We ran r2SCAN-D4//ωB97X-D3(BJ) on the reaction NbO(OH)₂(g) + e⁻ → NbO(OH)(g) + OH⁺(g) + 2e⁻ (remark: not checked against measurements) and found that its thermochemical threshold energy at 0 K is 18.26 eV.
We ran ωB97M-V//ωB97X-D3(BJ) on the dissociation of an isolated MoF₆ molecule into MoF₅ and F⁻ upon capture of a free electron (remark: not checked against measurements) and found that its thermochemical threshold energy at 0 K is 0.21 eV.
When the AsF₂⁺ + H + 2e⁻ channel in electron ionization of gaseous AsHF₂ is calculated with PBE0-D3(BJ)//ωB97X-D3(BJ) (remark: not checked against measurements), the thermochemical threshold energy at 0 K is 11.89 eV.
We ran PBE0-D3(BJ)//ωB97X-D3(BJ) on the gas-phase dissociative ionization e⁻ + BMe(NMe2) → B(NMe2)⁺ + CH3 + 2 e⁻ (remark: not checked against measurements) and found that its thermochemical threshold energy at 0 K is 11.31 eV.
We ran ωB97M-V//ωB97X-D3(BJ) on the gas-phase dissociative ionization e⁻ + MoO(OEt) → Mo(OEt) + O⁺ + 2 e⁻ (remark: not checked against measurements) and found that its thermochemical threshold energy at 0 K is 20.41 eV.
We ran r2SCAN-D4//ωB97X-D3(BJ) on the polar dissociation of an isolated AlCl₂(AsH₃) molecule to AlCl(AsH₃)⁺ and Cl⁻ by electron impact (remark: not checked against measurements) and found that its thermochemical threshold energy at 0 K is 7.52 eV.
When the gas-phase ion-pair formation e⁻ + P(NMe2)3 → P(NMe2)2⁺ + NMe2⁻ + e⁻ is calculated with r2SCAN-D4//ωB97X-D3(BJ) (remark: not checked against measurements), the thermochemical threshold energy at 0 K is 7.73 eV.
When the gas-phase ion-pair formation e⁻ + SiF3(OMe) → SiF2(OMe)⁺ + F⁻ + e⁻ is calculated with ωB97M-V//ωB97X-D3(BJ) (remark: not checked against measurements), the thermochemical threshold energy at 0 K is 11.47 eV.
We ran B2GP-PLYP-D3(BJ)//ωB97X-D3(BJ) on the gas-phase dissociative electron attachment e⁻ + GaHMeCl → GaHCl + CH3⁻ (remark: not checked against measurements) and found that its thermochemical threshold energy at 0 K is 3.21 eV.
We ran ωB97M-V//ωB97X-D3(BJ) on the gas-phase ion-pair process e⁻ + Rh(CO)(PF₃) → Rh(CO)⁺ + PF₃⁻ + e⁻ (remark: not checked against measurements; unsure, as CCSD(T) disagrees) and found that its thermochemical threshold energy at 0 K is 9.38 eV.
When the gas-phase dissociative ionization e⁻ + Mg(tBu)Cl → MgCl⁺ + tBu + 2 e⁻ is calculated with CCSD(T)//ωB97X-D3(BJ) (remark: not checked against measurements), the thermochemical threshold energy at 0 K is 9.84 eV.
We ran PBE0-D3(BJ)//ωB97X-D3(BJ) on the gas-phase dissociative electron attachment e⁻ + PhCHO → Ph⁻ + HCO (parent molecule: benzaldehyde) (remark: not checked against measurements) and found that its thermochemical threshold energy at 0 K is 3.26 eV.
When the gas-phase ion-pair process e⁻ + GeF(OH) → GeF⁺ + OH⁻ + e⁻ is calculated with r2SCAN-D4//ωB97X-D3(BJ) (remark: not checked against measurements), the thermochemical threshold energy at 0 K is 10.58 eV.
We ran PBE0-D3(BJ)//ωB97X-D3(BJ) on the gas-phase electron-impact dissociative ionization e + Sn(SiH₃)₄ → Sn(SiH₃)₃⁺ + SiH₃ + 2e (remark: not checked against measurements) and found that its thermochemical threshold energy at 0 K is 9.48 eV.
We ran B2GP-PLYP-D3(BJ)//ωB97X-D3(BJ) on the polar dissociation of an isolated P(O)H molecule to PO⁺ and H⁻ by electron impact (remark: not checked against measurements) and found that its thermochemical threshold energy at 0 K is 10.55 eV.
When the gas-phase ion-pair formation e⁻ + ZnMe(NCO) → ZnMe⁺ + NCO⁻ + e⁻ is calculated with r2SCAN-D4//ωB97X-D3(BJ) (remark: not checked against measurements), the thermochemical threshold energy at 0 K is 8.56 eV.